Relaxed structures from a DFT study of Pt on Ag's site at the 1/2⟨110⟩ edge dislocation in Ag (Fm-3m)

They can include metastable forms and reference structures, such as a clean host or a free molecule. Learned potentials proposed many of the starting structures, and made any amorphous part.

The defect in the perfect supercell (Ag287Pt), relaxed in PBEsol with the first 48 atoms held:
288
Lattice="22.9323 0 0 11.4661 21.0646 0 0 0 9.93" pbc="T T T"
Ag 5.733 7.022 0
Ag 8.6 7.022 0
Ag 11.466 7.022 0
Ag 14.333 7.022 0
Ag 10.033 2.341 0.828
Ag 18.633 9.362 0.828
Ag 21.499 9.362 0.828
Ag 24.366 9.362 0.828
Ag 21.499 16.384 0.828
Ag 8.6 4.681 1.655
Ag 11.466 4.681 1.655
Ag 20.066 11.703 1.655
Ag 22.932 11.703 1.655
Ag 10.033 0 2.483
Ag 7.166 7.022 2.483
Ag 10.033 7.022 2.483
Ag 12.899 7.022 2.483
Ag 21.499 14.043 2.483
Ag 17.199 9.362 3.31
Ag 20.066 9.362 3.31
Ag 22.932 9.362 3.31
Ag 25.799 9.362 3.31
Ag 10.033 4.681 4.138
Ag 21.499 11.703 4.138
Ag 5.733 7.022 4.965
Ag 8.6 7.022 4.965
Ag 11.466 7.022 4.965
Ag 14.333 7.022 4.965
Ag 10.033 2.341 5.793
Ag 18.633 9.362 5.793
Ag 21.499 9.362 5.793
Ag 24.366 9.362 5.793
Ag 21.499 16.384 5.793
Ag 8.6 4.681 6.62
Ag 11.466 4.681 6.62
Ag 20.066 11.703 6.62
Ag 22.932 11.703 6.62
Ag 10.033 0 7.448
Ag 7.166 7.022 7.448
Ag 10.033 7.022 7.448
Ag 12.899 7.022 7.448
Ag 21.499 14.043 7.448
Ag 17.199 9.362 8.275
Ag 20.066 9.362 8.275
Ag 22.932 9.362 8.275
Ag 25.799 9.362 8.275
Ag 10.033 4.681 9.103
Ag 21.499 11.703 9.103
Ag 5.73 -0.001 0
Ag 8.599 -0.001 0
Ag 11.467 0 0
Ag 14.336 -0.001 0
Ag 17.2 7.02 0.001
Ag 20.066 7.02 0.001
Ag 22.932 7.02 0.002
Ag 25.799 7.021 0
Ag 17.2 14.044 0
Ag 20.066 14.044 0
Ag 22.933 14.044 0
Ag 25.799 14.043 0
Ag 28.672 21.062 0
Ag 1.427 2.33 0.827
Ag 4.298 2.339 0.828
Ag 7.166 2.34 0.828
Ag 12.9 2.34 0.827
Ag 15.768 2.339 0.828
Ag 18.639 2.33 0.827
Ag 21.5 2.334 0.831
Ag 7.166 9.363 0.826
Ag 10.033 9.364 0.826
Ag 12.899 9.363 0.827
Ag 15.766 9.361 0.827
Ag 27.232 9.361 0.828
Ag 10.033 16.402 0.812
Ag 12.904 16.38 0.829
Ag 15.766 16.385 0.827
Ag 18.631 16.385 0.828
Ag 24.367 16.384 0.829
Ag 27.233 16.383 0.828
Ag 30.094 16.38 0.83
Ag 11.456 18.724 1.639
Ag 31.543 18.725 1.641
Ag 2.865 4.678 1.655
Ag 5.732 4.681 1.655
Ag 14.333 4.681 1.655
Ag 17.202 4.677 1.655
Ag 20.067 4.678 1.657
Ag 22.932 4.678 1.657
Ag 8.599 11.705 1.653
Ag 11.466 11.705 1.653
Ag 14.334 11.702 1.654
Ag 17.2 11.703 1.655
Ag 25.799 11.703 1.655
Ag 28.665 11.702 1.654
Ag 14.324 18.723 1.656
Ag 17.195 18.724 1.654
Ag 20.065 18.724 1.655
Ag 22.934 18.724 1.655
Ag 25.803 18.724 1.655
Ag 28.674 18.722 1.656
Ag 4.296 -0.001 2.482
Ag 7.165 0 2.482
Ag 12.901 -0.001 2.482
Ag 21.499 0.004 2.495
Ag 4.299 7.02 2.483
Ag 15.767 7.02 2.482
Ag 18.633 7.02 2.483
Ag 21.499 7.02 2.484
Ag 24.366 7.021 2.483
Ag 12.9 14.043 2.481
Ag 15.766 14.044 2.483
Ag 18.632 14.044 2.483
Ag 24.366 14.044 2.483
Ag 27.232 14.043 2.483
Ag 30.098 14.042 2.481
Ag 10.033 14.053 2.472
Ag 12.894 21.062 2.483
Ag 27.237 21.062 2.482
Ag 30.104 21.062 2.484
Ag 2.865 2.34 3.31
Ag 5.732 2.34 3.31
Ag 8.599 2.34 3.31
Ag 11.467 2.34 3.31
Ag 14.334 2.34 3.31
Ag 17.201 2.339 3.31
Ag 20.066 2.34 3.315
Ag 22.933 2.34 3.315
Ag 5.733 9.362 3.31
Ag 8.6 9.363 3.309
Ag 11.466 9.364 3.309
Ag 14.333 9.362 3.31
Ag 11.466 16.386 3.302
Ag 14.331 16.385 3.311
Ag 17.198 16.384 3.311
Ag 20.065 16.384 3.311
Ag 22.933 16.384 3.311
Ag 25.801 16.384 3.312
Ag 28.667 16.384 3.312
Ag 31.532 16.386 3.302
Ag 4.299 4.681 4.138
Ag 7.166 4.681 4.137
Ag 12.9 4.681 4.137
Ag 15.767 4.681 4.138
Ag 18.633 4.68 4.139
Ag 21.5 4.678 4.142
Ag 24.366 4.681 4.139
Ag 7.167 11.703 4.136
Ag 10.032 11.707 4.133
Ag 12.899 11.704 4.136
Ag 15.765 11.703 4.138
Ag 18.632 11.703 4.138
Ag 24.366 11.703 4.138
Ag 27.233 11.703 4.138
Ag 12.887 18.724 4.138
Ag 15.761 18.725 4.137
Ag 18.631 18.724 4.138
Ag 21.499 18.724 4.138
Ag 24.367 18.724 4.138
Ag 27.237 18.724 4.138
Ag 30.111 18.724 4.138
Ag 32.965 18.724 4.138
Ag 0 -0.002 4.973
Ag 2.865 0 4.964
Ag 5.731 0 4.964
Ag 8.599 0 4.965
Ag 11.467 0 4.965
Ag 14.334 -0.001 4.964
Ag 17.201 -0.001 4.965
Ag 20.066 -0.002 4.974
Ag 17.199 7.022 4.966
Ag 20.066 7.021 4.966
Ag 22.933 7.021 4.966
Ag 25.799 7.022 4.965
Ag 8.599 14.044 4.96
Ag 11.466 14.044 4.96
Ag 14.331 14.045 4.966
Ag 17.198 14.044 4.966
Ag 20.065 14.044 4.966
Ag 22.933 14.044 4.966
Ag 25.8 14.044 4.966
Ag 28.667 14.044 4.966
Ag 1.434 2.342 5.795
Ag 4.3 2.341 5.793
Ag 7.166 2.34 5.793
Ag 12.9 2.34 5.792
Ag 15.766 2.34 5.793
Ag 18.632 2.341 5.795
Ag 21.499 2.331 5.803
Ag 7.166 9.363 5.792
Ag 10.033 9.364 5.791
Ag 12.899 9.364 5.792
Ag 15.765 9.364 5.793
Ag 27.233 9.364 5.793
Ag 10.033 16.38 5.781
Ag 12.894 16.387 5.791
Ag 15.761 16.386 5.793
Ag 18.631 16.384 5.794
Ag 24.367 16.384 5.794
Ag 27.236 16.385 5.794
Ag 30.104 16.387 5.792
Ag 2.867 4.682 6.621
Ag 5.733 4.681 6.62
Ag 14.332 4.681 6.62
Ag 17.199 4.682 6.622
Ag 20.066 4.679 6.623
Ag 22.933 4.679 6.623
Ag 8.6 11.706 6.618
Ag 11.465 11.706 6.618
Ag 14.33 11.707 6.62
Ag 17.199 11.704 6.62
Ag 25.8 11.703 6.62
Ag 28.667 11.706 6.621
Ag 11.455 18.724 6.635
Ag 14.324 18.727 6.619
Ag 17.195 18.725 6.621
Ag 20.064 18.724 6.62
Ag 22.933 18.724 6.621
Ag 25.803 18.724 6.621
Ag 28.674 18.726 6.62
Ag 31.543 18.724 6.636
Ag 1.438 0.004 7.446
Ag 4.3 0 7.448
Ag 7.165 0 7.447
Ag 12.901 -0.001 7.448
Ag 15.766 -0.001 7.448
Ag 18.628 0.004 7.447
Ag 4.3 7.023 7.448
Ag 15.766 7.023 7.448
Ag 18.633 7.021 7.449
Ag 21.499 7.02 7.449
Ag 24.366 7.021 7.449
Ag 10.033 14.05 7.444
Ag 15.764 14.045 7.448
Ag 18.632 14.044 7.448
Ag 24.366 14.044 7.448
Ag 27.234 14.045 7.448
Ag 12.893 14.054 7.448
Ag 30.105 14.054 7.449
Ag 32.966 21.046 7.463
Ag 2.867 2.342 8.277
Ag 5.733 2.341 8.275
Ag 8.599 2.34 8.275
Ag 11.466 2.34 8.275
Ag 14.333 2.34 8.275
Ag 17.199 2.341 8.277
Ag 20.067 2.334 8.278
Ag 22.932 2.334 8.279
Ag 5.734 9.364 8.275
Ag 8.6 9.364 8.274
Ag 11.466 9.364 8.274
Ag 14.332 9.364 8.275
Ag 11.454 16.4 8.277
Ag 14.326 16.387 8.276
Ag 17.196 16.385 8.275
Ag 20.065 16.384 8.276
Ag 22.933 16.384 8.276
Ag 25.802 16.385 8.276
Ag 28.672 16.386 8.277
Ag 31.541 16.401 8.277
Ag 4.3 4.681 9.103
Ag 7.167 4.682 9.103
Ag 12.9 4.681 9.103
Ag 15.766 4.681 9.103
Ag 18.634 4.678 9.105
Ag 21.5 4.677 9.105
Ag 24.365 4.678 9.105
Ag 7.167 11.706 9.101
Ag 10.032 11.707 9.1
Ag 12.898 11.706 9.101
Ag 15.766 11.703 9.102
Ag 18.633 11.703 9.103
Ag 24.365 11.702 9.102
Ag 27.232 11.703 9.102
Ag 12.878 18.724 9.102
Ag 15.751 18.724 9.102
Ag 18.628 18.724 9.103
Ag 21.499 18.724 9.103
Ag 24.371 18.724 9.103
Ag 27.247 18.724 9.104
Ag 30.121 18.725 9.104
Pt 32.965 18.724 9.103
Ag 11.466 14.05 9.927
Ag 14.333 14.043 9.929
Ag 28.665 14.042 9.928
Ag 8.6 14.05 9.927
Ag 11.457 21.047 9.928
Ag 31.544 21.048 9.929
Ag 14.327 21.062 9.929
